Crystal	Symmetry	System	Method	Remark	Substitution energy [eV]
CrPt4Cu3	C2/m	Au_Cu (next to 4 Cr and 8 Pt), substitution level 1/12	HSE06	doubtful: it includes the strain energy of another functional's geometry	0.61
BaSrPtZn	R3m	K_Sr, substitution level 1/7	r2SCAN	-	0.86
SrCo2Ga3	Cmcm	Ni_Co, substitution level 1/8	SCAN+rVV10	doubtful: it includes the strain energy of another functional's geometry	-0.60
Ga4N2AsSb	P-4m2	Te_Sb, substitution level 1/4	rev-vdW-DF2	doubtful: it includes the strain energy of another functional's geometry	-0.15
GeS2	I-42d	Au_Ge, substitution level 1/10	optB86b-vdW	doubtful: it includes the strain energy of another functional's geometry	3.11
Si2GeSn	R-3m	Sb_Si (next to 3 Ge and 1 Sn), substitution level 1/16	r²SCAN+rVV10	-	0.53
MoSi2-type Ti2Pd	I4/mmm	vanadium atom occupying a Pd lattice site, substitution level 1/9	HSE06	doubtful: it includes the strain energy of another functional's geometry	1.14
Mg2Si2P3As	C2	Sb_As, substitution level 1/8	HSE06	-	0.93